DFT results

## ScZr3N5 (P-1, no. 2)
DFT (r2SCAN) results
mean atomic volume: 13.1 Å³ per atom

## Zn2Ti2O5 (Pmn21, no. 31)
r2SCAN+U results
mean atomic volume: 11.2 Å³ per atom

## AuInTe2 (I-42m, no. 121)
DFT (r2SCAN) results
mean atomic volume: 34.9 Å³ per atom

## Mg4SiN4 (Pbca, no. 61)
DFT (r2SCAN) results
mean atomic volume: 11.5 Å³ per atom

## BiTiO3 (Ima2, no. 46)
r2SCAN+U+rVV10 results
mean atomic volume: 13.5 Å³ per atom

## LaZrF7 (P21, no. 4)
PBE0 results
mean atomic volume: 17.6 Å³ per atom

## InSnSiN3 (P21, no. 4)
r2SCAN+rVV10 results
mean atomic volume: 14.3 Å³ per atom

## Rh4SnV3O16 (Pmm2, no. 25)
DFT (r2SCAN) results
mean atomic volume: 10.4 Å³ per atom